First-principles data

We ran r2SCAN on Cl substituting for Al at the Σ3 (112)[1-10] symmetric tilt grain boundary in NiAl with the CsCl structure (most stable site, one solute atom per 0.80 nm²) and found that its shortest Cl-Ni distance from the solute is 2.32 angstrom, its shortest Cl-Al distance from the solute is 2.51 angstrom, its Cl solute charge from Bader analysis is -0.82 e and its Voronoi atomic volume of segregated Cl is 13.1 Å^3. When Cl substituting for Ni at the (011) twin boundary in MnP-type NiSi (most stable site, one solute atom per 0.66 nm²) is calculated with r2SCAN, the shortest Cl-Ni distance from the solute is 2.17 angstrom, the shortest Cl-Si distance from the solute is 2.20 angstrom, the Cl solute charge from Bader analysis is -0.86 e and the Voronoi atomic volume of segregated Cl is 15.0 Å^3.